1. orthorhombic PZO, interstitial Co atom: r2SCAN (remark: this charge state isn't settled) r<sub>min</sub>(Co–O), charge state q = +4 1.82 Å